Simulation summary

N2H4* + F* → NH2NH* + HF* on Mo(110) (10.7 F/nm² precoverage), simulation cell of 1.12 nm² in the surface plane
functional: harmonic transition-state theory on RPBE//rev-vdW-DF2
remark: an adsorbed state may be short-lived; the layer has a lower arrangement that the search missed; the layer rearranges into a higher form than its reference, and a lower one may exist
lg(k_rev/s⁻¹) at 300 °C, site-normalised, unit coverages: 5.5

protonation of adsorbed acac by NH3* to form Hacac* and NH2* on Ru(0001), Hacac: acetylacetone (enol), acac: acetylacetonate
functional: harmonic transition-state theory on optB88-vdW//rev-vdW-DF2
remark: the same calculation in rev-vdW-DF2 missed its lab check on barriers
lg(k_rev/s⁻¹) at 300 °C, site-normalised, unit coverages: 7.9

MoOI2* dissociation to MoOI* + I* over the hexagonal MoSi2(10-11) surface with Si termination
functional: harmonic transition-state theory on rev-vdW-DF2
remark: this method missed its lab check on barriers; the surface itself rearranges; the barrier may be too low, as DFT didn't follow the whole path
lg(k_rev/s⁻¹) at 300 °C, site-normalised, unit coverages: 5.5